DFT results

formula, symmetry, case, functional, work function [eV]
orthorhombic HfNiGe, Pnma, "(010) surface, film thickness 9.6 Å", vdW-DF3-opt2, 4.61
monoclinic MgGa5, C2/m, "(010) surface, film thickness 8.0 Å", DFT (r2SCAN), 4.27